First-principles data

Q: What does HSE06 hybrid DFT give for the potassium iron fluoride K4Fe3F12 (space group C2/m)?
A: The sizes of the largest moments within atomic spheres (Fe) is 4.04 μB and the sizes of the largest moments within atomic spheres (F) is 0.13 μB.

Task: estimate the HSE06 hybrid DFT result for the sodium copper palladium oxide Na2CuPd2O6 (space group C2/m).
Answer: sizes of the largest moments within atomic spheres (Cu) 0.76 μB